With ωB97X-D3(BJ), we obtain for the transition state of the gas-phase ligand exchange Mo(CH2CHCH2)Cp(CO)2 + Al(CH3)2Cl → MoCpCl(CO)2 + Al(CH2CHCH2)(CH3)2 (elementary reaction 1 of 2 in the spin-singlet route) an imaginary frequency ν‡ (absolute value) of 131 cm^-1 and a Hirshfeld partial charge summed over the first reactant's atoms of 0.18 e.
With B3LYP-D4/C-PCM, we obtain for the second transition state in the aqueous cleavage of the Zn-O bond of Zn(OH)(H2O)2-OSn(OH)3 (a cluster model of an oxide of In, Ga, Zn or Sn, such as IGZO or ITO) by H3PO4 (3 further explicit waters, etchant at 1 mol/L, a path on which the metal first binds the new group; at this point: Zn-O breaks) an imaginary frequency (absolute value) of 58 cm^-1.
Calculations on the RhH(PF3)4 + HCl → RhCl(PF3)4 + H2 TS (protolysis, gas phase) (via the spin-singlet route) with ωB97X-D3(BJ) yield an imaginary frequency ν‡ (absolute value) of 581 cm^-1, a rhodium–hydrogen interatomic distance for the additional bond joining the reactants of 1.97 Å, a Mayer bond order of the additional Rh–H bond between the two reactants of 0.23, a phosphorus–chlorine interatomic distance for the additional bond joining the reactants of 2.83 Å, a Mayer bond order of the additional P–Cl bond between the two reactants of 0.29 and a Hirshfeld partial charge summed over the first reactant's atoms of 0.34 e.
Calculations on the TiCl3F + HCl → TiCl4 + HF TS (protolysis, gas phase) (via the spin-singlet route) with ωB97X-D3(BJ) yield an imaginary frequency ν‡ (absolute value) of 531 cm^-1 and a Hirshfeld partial charge summed over the first reactant's atoms of -0.02 e.
With ωB97X-D3(BJ), we obtain for the transition state of the gas-phase oxidative addition RhCp + H2S → RhHCp(SH) (triplet pathway) an imaginary frequency ν‡ (absolute value) of 603 cm^-1, a Hirshfeld partial charge summed over the first reactant's atoms of 0.09 e and a net unpaired spin population on the atoms from the first reactant of 1.73.
With ωB97X-D3(BJ), we obtain for the transition state of the gas-phase protolysis Ni(CH2CHCH2)Cp + (CH3)3CNH2 → Ni((CH3)3CNH)Cp + CH3CHCH2 (triplet pathway) an imaginary frequency ν‡ (absolute value) of 1435 cm^-1, a Hirshfeld partial charge summed over the first reactant's atoms of 0.01 e and a net unpaired spin population on the atoms from the first reactant of 1.87.
Calculations on the transition state of the gas-phase ligand exchange SnCl4 + GeH4 → SnHCl3 + GeH3Cl (singlet path) with ωB97X-D3(BJ) yield an imaginary frequency ν‡ (absolute value) of 317 cm^-1, a tin–germanium interatomic distance for the additional bond joining the reactants of 3.30 Å, a Mayer bond order of the additional Sn–Ge bond between the two reactants of 0.15 and a Hirshfeld partial charge summed over the first reactant's atoms of -0.15 e.
Calculations on the RhCl(CO)2 + CH3CH2OH → Rh(CH3CH2O)(CO)2 + HCl TS (protolysis, gas phase) (via the spin-singlet route) with ωB97X-D3(BJ) yield an imaginary frequency ν‡ (absolute value) of 441 cm^-1, a rhodium–carbon interatomic distance for the additional bond joining the reactants of 2.37 Å, a Mayer bond order of the additional Rh–C bond between the two reactants of 0.19, a rhodium–hydrogen interatomic distance for the additional bond joining the reactants of 1.88 Å, a Mayer bond order of the additional Rh–H bond between the two reactants of 0.22 and a Hirshfeld partial charge summed over the first reactant's atoms of -0.07 e.
With ωB97X-D3(BJ), we obtain for the transition state of the gas-phase ligand exchange SiH(N(CH3)2)3 + AlCl3 → SiCl(N(CH3)2)3 + AlHCl2 (via the spin-singlet route) an imaginary frequency ν‡ (absolute value) of 136 cm^-1, a silicon–aluminum interatomic distance for the additional bond joining the reactants of 3.00 Å, a Mayer bond order of the additional Si–Al bond between the two reactants of 0.12 and a Hirshfeld partial charge summed over the first reactant's atoms of 0.20 e.
Calculations on the second transition state in the aqueous cleavage of the Ga-O bond of Ga(OH)2(H2O)-OIn(OH)2(H2O) (a cluster model of an oxide of In, Ga, Zn or Sn, such as IGZO or ITO) by H3PO4 (3 further explicit waters, etchant at 1 mol/L, a path on which the metal first binds the new group; at this point: Ga-O breaks) with B3LYP-D4/C-PCM yield an imaginary frequency (absolute value) of 44 cm^-1.
Calculations on the transition state of the gas-phase protolysis MoF6 + CH3C(O)OH → Mo(CH3C(O)O)F5 + HF (singlet path) with ωB97X-D3(BJ) yield an imaginary frequency ν‡ (absolute value) of 80 cm^-1 and a Hirshfeld partial charge summed over the first reactant's atoms of -0.10 e.
With ωB97X-D3(BJ), we obtain for the first-order saddle point on the gas-phase ligand-exchange pathway from NiCl2 + SiH2I2 to NiClI + SiH2ClI (triplet pathway) an imaginary frequency ν‡ (absolute value) of 183 cm^-1, a nickel–iodine interatomic distance for the additional bond joining the reactants of 2.69 Å, a Mayer bond order of the additional Ni–I bond between the two reactants of 0.49, a Hirshfeld partial charge summed over the first reactant's atoms of -0.16 e and a net unpaired spin population on the atoms from the first reactant of 1.82.
Calculations on the second transition state (TS2) in the mechanism by which HCl cleaves the In–O bond of InF2(H2O)-OIn(OH)2(H2O) (a cluster representing In2O3) in water (3 further explicit waters, etchant at 1 mol/L, its parts already together, a path on which the metal first binds the new group; at this point: In-O breaks) with B3LYP-D4/C-PCM yield an imaginary frequency (absolute value) of 68 cm^-1.
With ωB97X-D3(BJ), we obtain for the TS of the gas-phase oxygen-atom transfer MoBr4 + N2O → MoOBr4 + N2 (via the spin-singlet route) (remark: spin-contaminated) an imaginary frequency ν‡ (absolute value) of 1158 cm^-1, a molybdenum–nitrogen interatomic distance for the additional bond joining the reactants of 3.01 Å, a Mayer bond order of the additional Mo–N bond between the two reactants of 0.12, a Hirshfeld partial charge summed over the first reactant's atoms of -0.04 e and an absolute net spin population of the first-reactant fragment of 0.01.
With ωB97X-D3(BJ), we obtain for the first-order saddle point on the gas-phase ligand-exchange pathway from RuCl4 + SiH2Cl2 to RuHCl3 + SiHCl3 (via the spin-singlet route) an imaginary frequency ν‡ (absolute value) of 126 cm^-1, a ruthenium–silicon interatomic distance for the additional bond joining the reactants of 3.02 Å, a Mayer bond order of the additional Ru–Si bond between the two reactants of 0.16 and a Hirshfeld partial charge summed over the first reactant's atoms of -0.03 e.
Calculations on the transition state of the gas-phase protolysis SiHFI2 + HF → SiF2I2 + H2 (singlet path) with ωB97X-D3(BJ) yield an imaginary frequency ν‡ (absolute value) of 1102 cm^-1, a silicon–hydrogen interatomic distance for the additional bond joining the reactants of 1.78 Å, a Mayer bond order of the additional Si–H bond between the two reactants of 0.21 and a Hirshfeld partial charge summed over the first reactant's atoms of 0.03 e.
With ωB97X-D3(BJ), we obtain for the gas-phase IrH(PF3)3 + H2O → IrH2(OH)(PF3)3 oxidative addition transition state (via the spin-singlet route) an imaginary frequency ν‡ (absolute value) of 1370 cm^-1 and a Hirshfeld partial charge summed over the first reactant's atoms of 0.09 e.
With B3LYP-D4/C-PCM, we obtain for the TS of Sn–O bond cleavage by OH⁻ in water, for the Sn(OH)2F–OSn(OH)3 cluster model of SnO2 (3 further explicit waters, etchant at 1 mol/L, hydrolysis; at this point: Sn-O breaks) an imaginary frequency (absolute value) of 58 cm^-1.
With ωB97X-D3(BJ), we obtain for the transition state of the gas-phase ligand exchange NiH(tmeda)Cl + SiH4 → NiH2(tmeda) + SiH3Cl (singlet path; tmeda: tetramethylethylenediamine) an imaginary frequency ν‡ (absolute value) of 222 cm^-1, a nickel–silicon interatomic distance for the additional bond joining the reactants of 2.72 Å, a Mayer bond order of the additional Ni–Si bond between the two reactants of 0.27 and a Hirshfeld partial charge summed over the first reactant's atoms of 0.17 e.
Calculations on the transition state of the gas-phase protolysis Nb(CH3O)2Cl3 + CH3OH → Nb(CH3O)3Cl2 + HCl (singlet path) with ωB97X-D3(BJ) yield an imaginary frequency ν‡ (absolute value) of 288 cm^-1 and a Hirshfeld partial charge summed over the first reactant's atoms of 0.05 e.
Calculations on the transition state of the gas-phase abstraction SiH3N(CH3)2 + NH2 → SiH3N(CH2)(CH3) + NH3 (doublet path) with ωB97X-D3(BJ) yield an imaginary frequency ν‡ (absolute value) of 1377 cm^-1, a Hirshfeld partial charge summed over the first reactant's atoms of 0.10 e and a net unpaired spin population on the atoms from the first reactant of 0.42.
Calculations on the transition state of the gas-phase abstraction Ga(C2H5)3 + O → Ga(CH3CH)(C2H5)2 + OH (triplet path) with ωB97X-D3(BJ) yield an imaginary frequency ν‡ (absolute value) of 1590 cm^-1, a gallium–oxygen interatomic distance for the additional bond joining the reactants of 1.87 Å, a Mayer bond order of the additional Ga–O bond between the two reactants of 0.87, a carbon–oxygen interatomic distance for the additional bond joining the reactants of 2.38 Å, a Mayer bond order of the additional C–O bond between the two reactants of 0.13 and a Hirshfeld partial charge summed over the first reactant's atoms of 0.35 e.
With ωB97X-D3(BJ), we obtain for the first-order saddle point on the gas-phase ligand-exchange pathway from MoO2Br2 + SiCl(CH3)3 to MoO2BrCl + SiBr(CH3)3 (via the spin-singlet route) an imaginary frequency ν‡ (absolute value) of 146 cm^-1 and a Hirshfeld partial charge summed over the first reactant's atoms of -0.09 e.
Calculations on the InCl3 + HBr → InBrCl2 + HCl TS (protolysis, gas phase) (via the spin-singlet route) with ωB97X-D3(BJ) yield an imaginary frequency ν‡ (absolute value) of 555 cm^-1 and a Hirshfeld partial charge summed over the first reactant's atoms of -0.06 e.